Computed values

Formula; Symmetry; Theory; Result
WPtS₄; #12; r2SCAN+rVV10; "mass per unit volume 7.337 g/cm^3; average nearest-neighbour interatomic distance 2.405 Å; lattice parameter along the a axis 12.38 Å; unit cell dimension b 3.406 Å; length of lattice vector c 6.197 Å; conventional-cell β 118.5 °"
Pt2TeSe6; P-31m; DFT-PBEsol; "mass per unit volume 8.556 g/cm^3; average nearest-neighbour interatomic distance 2.574 Å; lattice parameter along the a axis 6.652 Å; length of lattice vector c 5.022 Å; ⟨d⟩ from the Pt site to its 6 NNs 2.549 Å"
Ga₂CoTa; #63; DFT (r2SCAN); "mass per unit volume 11.24 g/cm^3; average nearest-neighbour interatomic distance 2.411 Å; lattice parameter along the a axis 3.908 Å; unit cell dimension b 9.206 Å; ⟨d⟩ from the Ta site to its 13 NNs 2.861 Å"
Lu2Cu2SrPbS6; Amm2; hybrid DFT (HSE06); "mass per unit volume 6.295 g/cm^3; average nearest-neighbour interatomic distance 2.504 Å; lattice parameter along the a axis 10.06 Å; unit cell dimension b 3.897 Å; length of lattice vector c 12.98 Å; average distance from the S site to its first coordination shell 2.516 Å"